{"formula": "MnBa₂H₇", "sg": "Cm", "xc": "r2SCAN", "electron effective mass [m_e]": 1.28}
{"formula": "CaBa₇O₈", "sg": "P6̄m2", "xc": "PBEsol", "calculated energy gap [eV]": 2.39}
{"formula": "ScGa2N3", "sg": "Imm2", "xc": "PBEsol", "E_f [eV per atom]": -0.90}
{"formula": "NiSrF₆", "sg": "R3̄m", "case": "-3% isotropic strain within the (112̄0) plane", "xc": "MACE-MPA-0+D3(BJ) (machine-learned potential)", "energy difference ΔE with respect to the unstrained lattice [meV/atom]": 7.797, "mean in-plane stress σ∥ (positive = tensile) [GPa]": -3.456}
{"formula": "Cs2SrF4", "sg": "I4/mmm", "case": "+0.5% biaxial strain in the (001) plane", "xc": "PBEsol", "average volume per atom [A^3/atom]": 23.6}
{"formula": "Al6P5As", "sg": "P-4m2", "case": "-1.6% uniaxial strain along [001]", "xc": "RS-DDH", "calculated Eg^dir [eV]": 2.065}
{"formula": "MnCuYGe₂", "sg": "I4̄m2", "case": "uniaxial strain ∥ [110]: +0.75%", "xc": "r2SCAN", "lattice parameter a [Å]": 4.065, "c-axis length [Å]": 10.59, "density [g cm⁻³]": 6.692, "mean NN distance [Å]": 2.601, "minimum first-shell distance around Y [Å]": 3.119, "longest Y–X distance (X = first-shell neighbor) [Å]": 3.338}
{"formula": "TiPdNiAu", "sg": "I-4m2", "xc": "LDA", "mean density of states in a window of roughly ±0.2 eV centred on EF [states/eV per atom]": 0.413, "Fermi velocity averaged over the Fermi surface [10⁵ m/s]": 4.310}
{"formula": "GaZn₃Sr", "sg": "I4mm", "xc": "PBEsol", "remark": "without LO-TO splitting", "highest-frequency Γ mode without LO–TO splitting [cm^-1]": 184}
{"formula": "AlB₄N₅", "sg": "I4̄", "case": "+3% isotropic strain within the (001) plane", "xc": "TM", "average volume per atom [A^3/atom]": 6.9}
{"formula": "SnCd", "sg": "Pm3̄m", "xc": "r2SCAN", "average volume per atom [A^3/atom]": 25.2}
{"formula": "Cd₅Mg₂STe₆", "sg": "R3m", "case": "+1.2% isotropic strain within the (0001) plane", "xc": "r2SCAN", "remark": "without LO-TO splitting", "highest-frequency Γ mode without LO–TO splitting [cm^-1]": 359}
{"formula": "2H-gold", "case": "uniaxial strain ∥ [112̄0]: +0.5%", "xc": "OFR2", "remark": "doubtful: the k-mesh, or the interpolation on it, may be too coarse", "energy difference ΔE with respect to the unstrained lattice [meV/atom]": 0.187, "tension-positive uniaxial stress [GPa]": 0.691}
{"formula": "LaBrClI", "sg": "Pm", "xc": "HSE06", "calculated energy gap [eV]": 3.92}
{"formula": "W₂CrCN₂", "sg": "C2", "case": "P = 5 GPa", "xc": "PBEsol", "mean density of states in a window of roughly ±0.2 eV centred on EF [states/eV per atom]": 0.542, "spin polarization near the Fermi level [%]": 12.49, "largest atomic spin magnetic moment [μ_B]": 0.532}
{"formula": "Mo₂CaSrO₈", "sg": "I4̄", "xc": "PET-OMAD-S (machine-learned potential)", "bulk modulus [GPa]": 75}
{"formula": "Nb₂Mg₂O₇", "sg": "C2/m", "xc": "PBEsol", "polycrystalline shear wave velocity [km/s]": 2.921, "elastic Debye temperature θD [K]": 411.5}
{"formula": "AlCsH₂", "sg": "Cmcm", "xc": "PET-OMat-S (machine-learned potential)", "remark": "without LO-TO splitting", "highest-frequency Γ mode without LO–TO splitting [cm^-1]": 1567}
{"formula": "zirconium orthogermanate (ZrGeO₄)", "sg": "Cmmm", "xc": "r2SCAN", "electron effective mass [m_e]": 0.40}
{"formula": "La2Si2Te", "sg": "R-3m", "xc": "PBEsol", "mean density of states in a window of roughly ±0.2 eV centred on EF [states/eV per atom]": 0.404, "arithmetic mean of the Voigt and Reuss shear moduli [GPa]": 31.20, "VRH Young's modulus [GPa]": 81.77, "elastic stiffness c11 [GPa]": 101.5, "elastic stiffness c12 [GPa]": 57.71, "elastic stiffness c13 [GPa]": 50.10}
{"formula": "PtPdGe", "sg": "P6₃mc", "xc": "r²SCAN+D3(BJ)-ATM", "mean density of states in a window of roughly ±0.2 eV centred on EF [states/eV per atom]": 0.310}
{"formula": "Ag2ScInS4", "sg": "I-4", "xc": "r2SCAN", "E_f [eV per atom]": -0.95}
{"formula": "Al₆CuAg", "sg": "Fm3̄m", "xc": "r²SCAN-L", "remark": "doubtful", "mean density of states in a window of roughly ±0.2 eV centred on EF [states/eV per atom]": 0.409}
{"formula": "Sn₃Ge₈Si", "sg": "P3m1", "case": "[112̄0]–[0001] shear strain: +6.75%", "xc": "GFN1-xTB (tight binding)", "energy difference ΔE with respect to the unstrained lattice [meV/atom]": 7.593, "tangential stress [GPa]": 1.366}